Calculated properties

We ran DFT (r2SCAN) on Rb4CaNp3O12 (Im-3m) and found that its density-of-states mass of conduction electrons is 5.6 mₑ, its Nc at room temperature is 3.4e+20 per cm³, its energy separation to the next conduction band of the same spin is 0.00 eV, its hole density-of-states effective mass is 48 mₑ, its effective density of states for holes at room temperature is 8.3e+21 per cm³ and its splitting between the top valence band and the next same-spin band is 0.00 eV.
We ran DFT (r2SCAN) on HfRhCu (Cmcm) and found that its interband contribution to ε2 at 3 eV is 15 and its interband contribution to ε2 at 5 eV is 8.6.
We ran r2SCAN shifted to the HSE06 gap on BaCu2Se2 (P-3m1) and found that its refractive index at 589 nm (E ⊥ c) is 3.19 and its refractive index n in the crystallographic c direction at λ = 589 nm is 3.47.
We ran DFT (r2SCAN) on Y2CuAu3 (P4mm) and found that its density ρ is 11.4 g/cm3.